Crystal	Method	Result
diamond (C), doped with 10^19 cm⁻³ B, grown at 1700 °C	our DFT code (r2SCAN)	log10 of the holes per cm³ 17.80; supersaturation -1.06 eV
aluminum-doped 4H-SiC with a doping concentration of 10^18 cm⁻³, grown at 2200 °C and anion share 1	VASP (PBEsol)	log10 of the holes per cm³ 17.45; acceptor level 0.160 eV; log10 of the solubility per cm³ 20.70; supersaturation -1.83 eV
ZnTe, doped with 10^18.25 cm⁻³ P, grown at 550 °C with anion share 0.6	VASP (PBEsol with hybrid band edges)	log10 of the holes per cm³ 18.10; log10 of the compensating charge per cm³ 13.72; supersaturation 0.204 eV
SnSe grown in a hydrogen ambient (10^−2 bar, 380 °C, anion share 1) with Na at a doping level of 10^19.03 cm⁻³ and given a post-growth anneal at 250 °C	VASP (PBEsol with hybrid band edges)	log10 of the holes per cm³ 19.04; log10 of the compensating charge per cm³ 12.97; log10 of the solubility per cm³ 19.72; supersaturation -0.193 eV
Ge, doped with 10^20.35 cm⁻³ Ga, grown at 400 °C with 10^−1 bar of hydrogen, annealed at 300 °C	our DFT code (r2SCAN)	log10 of the holes per cm³ 20.35
WS2 with Nb impurities at 10^20.7 cm⁻³, grown at 1100 °C under conditions corresponding to 0.9 on a scale from anion-poor (0) to anion-rich (1)	HSE06 defect energies with mass action	log10 of the holes per cm³ 20.70; supersaturation 0.00977 eV
BAs, doped with 10^19.2 cm⁻³ Be, grown at 900 °C with anion share 0.2 and 10^−2 bar of hydrogen, annealed at 900 °C	HSE06 (33% exact exchange in cubic BN) defect energies in mass action	log10 of the holes per cm³ 19.20; log10 of the solubility per cm³ 19.06; supersaturation 0.0679 eV
GaSe, doped with 10^18.25 cm⁻³ Cd, grown at 650 °C with anion share 1	VASP (PBEsol)	log10 of the holes per cm³ 18.05; log10 of the compensating charge per cm³ 15.44; supersaturation 0.161 eV
GaP with Be impurities at 10^19.6 cm⁻³, grown at 900 °C under conditions corresponding to 0.5 on a scale from anion-poor (0) to anion-rich (1)	VASP (PBEsol)	log10 of the holes per cm³ 19.60; acceptor level 0.0392 eV; log10 of the compensating charge per cm³ 14.62; supersaturation -0.345 eV
GaAs grown in a hydrogen ambient (10^−2 bar, 1000 °C, anion share 0) with Zn at a doping level of 10^18.1 cm⁻³ and given a post-growth anneal at 500 °C	VASP (PBEsol with hybrid band edges)	log10 of the holes per cm³ 18.05; acceptor level 0.0223 eV; log10 of the compensating charge per cm³ 14.52; supersaturation -0.764 eV
GaAs with Be impurities at 10^17 cm⁻³, grown at 1000 °C under conditions corresponding to 0.6 on a scale from anion-poor (0) to anion-rich (1)	HSE (33% exact exchange) defect energies in mass action	log10 of the holes per cm³ 16.98; supersaturation -1.58 eV
10^19.15 cm⁻³ Ga-doped Si after growth at 1200 °C in 10^−3.5 bar of hydrogen followed by an anneal at 400 °C	our DFT code (r2SCAN)	log10 of the holes per cm³ 19.15; log10 of the solubility per cm³ 20.51; supersaturation -0.583 eV